First-principles data

r²SCAN gives the (110) surface plane of tetragonal SnAu$_{8}$ in I4/mmm (d$_{slab}$ = 12.5 Å) a vacuum work function of 4.97 eV.
GAM predicts that neutral H$_{i}$ in orthorhombic Ni$_{3}$CoGe$_{2}$Si$_{2}$ in Amm2 (calculated in a cell of 32 atoms) has a density of states within about 0.4 eV of the Fermi energy of 0.275 states/eV per atom.
GGA-PBEsol gives Sn substituting for Sb in VSbO5 in C2/c (1 in 4) a M$_{tot}$ per cell of 1 Bohr magnetons and a maximum atom-resolved spin moment of 0.215 Bohr magnetons.
HSE predicts that Se substituting for Te (3-fold site) in BiTeO4 in P1 (1 in 8) has a calculated largest gap near E$_{F}$ of 3.997 eV and a calculated occupied-unoccupied gap of 3.997 eV.
r²SCAN gives neutral He$_{i}$ in trigonal IrK$_{2}$F$_{6}$ in P$\bar{3}$m1 (27-atom supercell, referenced to the pure elements) (remark: doubtful) an E$_{f}$ of 0.84 eV.
r²SCAN predicts that the (100) surface plane of tetragonal InLa$_{4}$Te$_{3}$ in I4/mmm (d$_{slab}$ = 16.0 Å) has a vacuum work function of 3.06 eV.
HISS predicts that In substituting for Pt in Sr3CuPtO6 in C2/c (1 in 4) (remark: not the ground state) has a calculated occupied-unoccupied gap of 1.483 eV, a M$_{tot}$ per cell of 3 Bohr magnetons and a maximum atom-resolved spin moment of 0.744 Bohr magnetons.
r²SCAN gives the (11$\bar{2}$0) surface plane of trigonal In$_{2}$Zn$_{2}$YLa in P$\bar{3}$m1 (d$_{slab}$ = 7.0 Å) a density of states within about 0.2 eV of the Fermi energy of 0.900 states/eV per atom.
GGA-PBEsol gives the (11$\bar{2}$0) surface plane of rhombohedral BiSn$_{3}$LiTe$_{5}$ in R3m (d$_{slab}$ = 6.6 Å) a calculated electronic band gap of 0.35 eV.
vdW-DF3-opt2 gives neutral Ge$_{Cu}$ (site 2 of 2) in orthorhombic Cu$_{3}$La$_{2}$Ge in Fmmm (calculated in a cell of 36 atoms) a density of states within about 0.4 eV of the Fermi energy of 0.671 states/eV per atom.
HSE gives the (100) surface plane of tetragonal AuZr$_{8}$ in I4/mmm (d$_{slab}$ = 9.5 Å) a calculated electronic band gap of 0.00 eV.
HSE predicts that rhombohedral Zn$_{8}$Se$_{4}$Te$_{3}$S in R3m has a mixing energy relative to Zn$_{2}$SeTe and Zn$_{2}$SeS in the R3m structure of 12.40 meV atom⁻¹.
sX-LDA predicts that the (110) surface of Cu2SiO3 in Cmc21 (4.7 Å film) has an EA of 4.58 eV.
AM05 gives a neutral Cd vacancy (site 1 of 3) in Mg2Cd3Se2Te3 in Imm2 (30-atom cell) (remark: doubtful: the moment doesn't fit the electron count, so bands are partly filled on this k-mesh) a M$_{tot}$ per cell of 0.630 Bohr magnetons and a maximum atom-resolved spin moment of 0.158 Bohr magnetons.
r2SCAN+rVV10 predicts that Pt3AgCu8 in C2/m has a formation energy of -0.10 eV atom⁻¹.
r2SCAN+D4 predicts that tetragonal Li$_{3}$PSe$_{4}$ in I$\bar{4}$2m has a formation energy of -0.88 eV atom⁻¹.